Simulation summary

DFT-r2SCAN predicts that InPd4Sr (space group F-43m) has an electrons per atom (filled shells, Pd 4d) of 9.4, a band centre from the Fermi level (filled shells, Pd 4d) of -2.57 eV, an electrons per atom (filled shells, In 5s) of 1.5, a band centre from the Fermi level (filled shells, In 5s) of -5.02 eV, an electrons per atom (filled shells, In 5p) of 1.9 and a band centre from the Fermi level (filled shells, In 5p) of -2.98 eV.
DFT-r2SCAN gives CoCuHfTi (space group F-43m) a site moments (Hf) of -0.20 μB, a site moments (Ti) of -0.66 μB, a site moments (Co) of 1.54 μB and a site moments (Cu) of -0.08 μB.
r2SCAN+rVV10 gives La8SSi3Te4 (space group R-3m) a nearest neighbours (La–Si) of 3.04 Å, a nearest neighbours (La–S) of 3.06 Å and a nearest neighbours (La–Te) of 3.27 Å.
r2SCAN + spin-orbit coupling gives Cl4HgSn (space group C2/c) a valence spin splitting of 0.00 meV, a valence spin splitting coefficient α of 0.00 eV Å, a conduction spin splitting of 0.00 meV and a conduction spin splitting coefficient α of 0.00 eV Å.
r2SCAN+rVV10 gives SrCuBr3 (space group Pna21) a quadrupole coupling size (Cu) of 48.2 MHz and a highest NQR line (Cu) of 24.1 MHz.
DFT-r2SCAN predicts that Sc2Ru3Sn (space group Cmmm) has a plasma frequency of 4.79 eV, a rms Fermi velocity of 4.95 ×10⁵ m/s, a resistivity times mean free path of 11.7 ×10⁻¹⁶ Ω m², a lowest plasma frequency of 4.45 eV, a highest plasma frequency of 5.13 eV and a resistivity times mean free path along best axis of 9.97 ×10⁻¹⁶ Ω m².
r2SCAN+U predicts that NiWO(PO4)2 (space group Pnma) has a bulk modulus of 41 GPa.
DFT-r2SCAN gives DyIO6Sr (space group P-31c) (remark: 4f levels left out) an energy above hull of 0.0 meV/atom, a density of 5.71 g/cm³ and a formation energy with spin-orbit coupling of -2.077 eV/atom.
r2SCAN+rVV10 predicts that Sr2Ag2USe5 (space group C2/m) has a field gradient Vzz (Ag) of 5.81 ×10²¹ V/m², a field gradient's asymmetry (Ag) of 0.58, a field gradient Vzz (Sr) of 3.41 ×10²¹ V/m², a field gradient's asymmetry (Sr) of 0.33, a quadrupole coupling size (Sr) of 25.1 MHz and a highest NQR line (Sr) of 4.15 MHz.
DFT-r2SCAN gives CsO8V3 (space group P2_1/m) an electron density of states mass of 4.6 m_e, an effective density of conduction states at 300 K of 2.5e+20 per cm³, a distance to the next conduction band of 0.33 eV, a hole mass of 9.1 m_e, a hole density of states mass of 9.2 m_e and an effective density of valence states at 300 K of 7e+20 per cm³.
DFT-r2SCAN gives HPmTe (space group P-6m2) (remark: 4f levels left out) an energy above hull of 0.0 meV/atom, a density of 7.17 g/cm³ and a formation energy with spin-orbit coupling of -1.391 eV/atom.
r2SCAN shifted to the HSE06 gap gives Ca4O9Ta2 (space group P2_1/c) a refractive index at long wavelengths of 1.96, an electronic permittivity of 3.85, a refractive index at 589 nm of 2.00, a birefringence at long wavelengths of 0.032, a birefringence at 589 nm of 0.035 and a Abbe number of 38.